When NaYIn2Cl6 (R3, No. 146) is calculated with GGA-PBEsol, the cell volume per atom is 28.9 Å3/atom.
We ran r²SCAN on Ti2Ru3Sn (P-3m1) and found that its cell volume per atom is 15.0 Å3/atom.